First-principles data

Ba3Ir2O9 in R-3c by DFT-HSE06 -> calculated least direct gap 2.35 eV
orthorhombic intermetallic Hf4CuAu3(121) slab in Pmm2, orthorhombic by DFT-PBEsol -> surface energy 1.75 J/m2
triclinic Cs2S3O10 in P-1, triclinic by r2SCAN+rVV10 -> net magnetic moment 0.00 μB/atom
Lu6Zr21C26 in I4mm, interstitial H by DFT-r2SCAN -> binding energy of one added H atom 1.46 eV, volume that one added H atom takes up -0.7 Å³, change of the cell's net moment with one H atom added -0.85 μB
orthorhombic cobalt nickel germanide Co4Ni5Ge in Cmmm, orthorhombic by DFT-r2SCAN (remark: the magnetic order is undecided) -> net magnetic moment 0.97 μB/atom
orthorhombic magnesium titanium oxide MgTi2O4 in Cmcm, orthorhombic by DFT-PBEsol -> density 4.53 g/cm³, energy above competing phases 38 meV/atom, states at Fermi level 0.33 per eV per atom; vs measured: MgTi2O4 (spinel, Fd-3m): density 4.05 g/cm³ (pycnometry)
tetragonal LiCaPO4 in I-4, tetragonal by DFT-r2SCAN -> net magnetic moment 0.00 μB/atom
PbCdTeO6 in C2 by DFT-r2SCAN -> net magnetic moment 0.00 μB/atom
Ta6MoN7 in P31 by DFT-r2SCAN -> volume 10.7 Å³/atom
triclinic (NH4)3NaSn4F12 in P1, triclinic by DFT-r2SCAN -> volume 12.0 Å³/atom
cubic copper tin oxide Cu6SnO8(110) slab in Fm-3m, cubic by r2SCAN+U+rVV10 -> surface energy 1.23 J/m2
orthorhombic NaLi2Al3Sb2Te2Br2 in Pmc21, orthorhombic by r2SCAN+rVV10 -> shear modulus 10 GPa, Young's modulus 27 GPa